Calculated properties

tetragonal PdPtCu2 (#123) was studied in PET-OMAD-S (machine-learned potential) (remark: doubtful: the cell and its end members may not have kept one structure), where its ΔE_mix vs. Pm-3m PdCu and Pm-3m PtCu equals -15.03 meV per atom.